- gaseous Al(allyl)3, name: tris(allyl)aluminium: ωB97X-D3(BJ) Al Hirshfeld charge 0.47 e, least positive Hirshfeld charge on one allyl ligand -0.20 e, most positive Hirshfeld charge on one allyl ligand -0.08 e